Simulation summary

compound & space group & system & theory & remark & result \\
\hline
tetragonal MnFe2Pt9 intermetallic & P4/mmm & - & r²SCAN & not the ground state & density of states N(E) averaged over approximately EF ± 0.4 eV 0.675 states/eV per atom; spin polarization P close to the Fermi level -11.02 %; Hill-averaged shear modulus GH 92.57 GPa; Hill-averaged Young's modulus 246.1 GPa; C11 325.9 GPa; C12 199.6 GPa \\
NbRe3Se6Te2 & P3m1 & - & HSE06+D3(BJ) & - & density of states N(E) averaged over approximately EF ± 0.4 eV 0.491 states/eV per atom \\
tetragonal Fe6Cu3PdNi2 intermetallic & P4/mmm & - & BLYP & - & density of states N(E) averaged over approximately EF ± 0.4 eV 0.774 states/eV per atom; spin polarization P close to the Fermi level -53.52 %; maximum local spin moment 2.719 Bohr magnetons \\
orthorhombic iridium gallium oxide IrGa2O6 & Pnnm & under uniaxial strain of -2% in the [100] direction & r²SCAN & - & density of states N(E) averaged over approximately EF ± 0.4 eV 0.449 states/eV per atom; E_strained − E_unstrained 1.348 meV per atom; longitudinal stress in uniaxial tension (+) or compression (−) -1.728 GPa \\
Sn4S4SeTe3 & P3m1 & - & r2SCAN-L & - & density of states N(E) averaged over approximately EF ± 0.4 eV 0.256 states/eV per atom \\
tetragonal RhIn3 intermetallic & P4_2/mnm & under biaxial strain of +2.25% in the (110) plane & GGA-PBEsol & - & density of states N(E) averaged over approximately EF ± 0.4 eV 0.364 states/eV per atom; E_strained − E_unstrained 10.53 meV per atom; average of the two in-plane principal stresses (tension taken as positive) 3.295 GPa \\
MnRh2Al4 & P4/mmm & on the lattice of MnRh2Cd4 & r2SCAN+rVV10 & - & density of states N(E) averaged over approximately EF ± 0.4 eV 0.473 states/eV per atom; maximum local spin moment 4.019 Bohr magnetons \\
monoclinic tungsten molybdenum chromium carbide W2Mo2CrC5 & Cm & - & mBEEF & - & density of states N(E) averaged over approximately EF ± 0.4 eV 0.232 states/eV per atom \\
hexagonal NbW3Se6Te2 & P-6m2 & - & r2SCAN+rVV10 & - & density of states N(E) averaged over approximately EF ± 0.4 eV 0.252 states/eV per atom \\
orthorhombic Co3PdPt2 intermetallic & Amm2 & spin-polarized, FM & vdW-DF2 & - & density of states N(E) averaged over approximately EF ± 0.4 eV 1.093 states/eV per atom; spin polarization P close to the Fermi level -60.71 %; maximum local spin moment 1.846 Bohr magnetons \\
orthorhombic Nb3Mo13 intermetallic & Amm2 & (001) in-plane biaxial strain of -2.4%, no out-of-plane cell relaxation & HSE & - & density of states N(E) averaged over approximately EF ± 0.4 eV 0.415 states/eV per atom; E_strained − E_unstrained 37.27 meV per atom; average of the two in-plane principal stresses (tension taken as positive) -16.77 GPa \\
orthorhombic LuPdAl intermetallic & Pnma & under uniaxial strain of -3% in the [001] direction & GGA-PBEsol & - & density of states N(E) averaged over approximately EF ± 0.4 eV 0.472 states/eV per atom; E_strained − E_unstrained 4.794 meV per atom; longitudinal stress in uniaxial tension (+) or compression (−) -2.883 GPa \\
orthorhombic SrLa3Mg4 intermetallic & Cmmm & - & GGA-PBEsol & - & density of states N(E) averaged over approximately EF ± 0.4 eV 1.018 states/eV per atom; total energy with respect to the P4/mmm-ordered phase -8.250 meV per atom \\
trigonal Al3B3Sb4As2 & P3m1 & - & r²SCAN & - & density of states N(E) averaged over approximately EF ± 0.4 eV 0.067 states/eV per atom \\
C10H6As4O4 & Fmmm & -2.4% biaxial strain in the (001) plane & r²SCAN & - & density of states N(E) averaged over approximately EF ± 0.4 eV 0.059 states/eV per atom \\
rhombohedral In4SbAs3Sn4S4 & R3m & - & HSE & - & density of states N(E) averaged over approximately EF ± 0.4 eV 0.089 states/eV per atom \\
monoclinic cobalt palladium boride CoPdB2 & P2_1/c & under uniaxial strain of -1% in the [010] direction & r²SCAN & - & density of states N(E) averaged over approximately EF ± 0.4 eV 0.432 states/eV per atom \\
HfZr2Mn3 & P-3m1 & spins ferromagnetic & SCAN & doubtful: the average over energy may be far from the value at the Fermi level itself, and can even change the other way & density of states N(E) averaged over approximately EF ± 0.4 eV 1.328 states/eV per atom \\
Y3As2Bi & P-3m1 & P3m1 order with 33% unlike pairs & r²SCAN & doubtful: a label or description may not fit the structure that was computed & density of states N(E) averaged over approximately EF ± 0.4 eV 0.153 states/eV per atom; E − E(P-3m1 order, 33% unlike pairs) -0.534 meV per atom \\
tetragonal Mn14FeCo intermetallic & P4/mmm & - & GGA-PBEsol & - & density of states N(E) averaged over approximately EF ± 0.4 eV 1.466 states/eV per atom; maximum local spin moment 0.002 Bohr magnetons \\
tetragonal manganese mercury oxide Mn4HgO5 & I4/m & spin-polarized, FM & GGA-PBEsol & - & density of states N(E) averaged over approximately EF ± 0.4 eV 0.350 states/eV per atom; spin polarization P close to the Fermi level 52.76 %; maximum local spin moment 4.294 Bohr magnetons \\
trigonal hafnium zirconium niobium sulfide Hf2Zr2NbS10 & P3m1 & at a pressure of 2 GPa & HSE06+D3(BJ) & - & density of states N(E) averaged over approximately EF ± 0.4 eV 0.132 states/eV per atom \\
monoclinic Hf3TaS2Te5Se & Pm & (010) in-plane biaxial strain of +3%, no out-of-plane cell relaxation & DFT-LDA & - & density of states N(E) averaged over approximately EF ± 0.4 eV 0.420 states/eV per atom \\
triclinic Ta4Nb7 intermetallic & P-1 & at a pressure of 6 GPa & r²SCAN & - & density of states N(E) averaged over approximately EF ± 0.4 eV 1.323 states/eV per atom \\
anticotunnite magnesium silicide & - & under uniaxial strain of -0.8% in the [001] direction & r²SCAN & - & density of states N(E) averaged over approximately EF ± 0.4 eV 0.157 states/eV per atom; E_strained − E_unstrained 0.516 meV per atom; longitudinal stress in uniaxial tension (+) or compression (−) -1.034 GPa \\
triclinic In3AlP2Bi2 & P1 & - & GGA-PBEsol & - & density of states N(E) averaged over approximately EF ± 0.4 eV 0.115 states/eV per atom \\
Ag2Sn2Te3 & P21/c & - & GGA-PBEsol & - & density of states N(E) averaged over approximately EF ± 0.4 eV 0.280 states/eV per atom \\
tetragonal lanthanum nickel nitride LaNi2N4 & I4_1/a & - & vdW-DF & - & density of states N(E) averaged over approximately EF ± 0.4 eV 0.995 states/eV per atom \\
tetragonal calcium silver bismuth antimonide Ca2Ag8BiSb & P-4m2 & +2.25% [100]/[001] shear strain & HISS & - & density of states N(E) averaged over approximately EF ± 0.4 eV 0.305 states/eV per atom \\
Ti3GaN2 & P63/mmc & at 5 GPa & HISS & - & density of states N(E) averaged over approximately EF ± 0.4 eV 0.364 states/eV per atom \\
orthorhombic niobium tungsten molybdenum selenide Nb2WMoSe8 & Pmm2 & under uniaxial strain of +2.25% in the [100] direction & optB88-vdW & - & density of states N(E) averaged over approximately EF ± 0.4 eV 0.438 states/eV per atom; E_strained − E_unstrained 4.398 meV per atom; longitudinal stress in uniaxial tension (+) or compression (−) 2.750 GPa \\
Pd5Cu4Ge2Sb & P3m1 & - & r²SCAN & - & density of states N(E) averaged over approximately EF ± 0.4 eV 0.321 states/eV per atom \\